compound, space group, system, method, result
orthorhombic Ag2CdZrSe2Te2, Fmm2, -, HSE06, theoretical direct band gap 1.503 eV; reciprocal of the direction-averaged inverse hole effective mass 0.646 mₑ
rhombohedral Al7As2Sb5, R3m, -2% uniaxial deformation along [11-20], BEEF-vdW, theoretical direct band gap 0.418 eV
tetragonal BeCuAgGeSe4, I-4, -, HISS+SOC, theoretical direct band gap 0.991 eV
tetragonal Ga2AlBN4, P-42m, "+1.5% (001) biaxial strain, out-of-plane dimension fixed", r2SCAN, theoretical direct band gap 3.195 eV
tetragonal BSi2As, I-42d, -, revM11, theoretical direct band gap 4.579 eV
NaGaO2, R-3m, +3% biaxial strain in the (0001) plane, HSE06, theoretical direct band gap 4.735 eV; E_strain 20.65 meV per atom; mean biaxial stress (tension positive) 10.25 GPa
orthorhombic GeTiO4, Pmmm, -, HSE06, theoretical direct band gap 3.113 eV
BaMgOPo, P63mc, -, HSE06, theoretical direct band gap 2.534 eV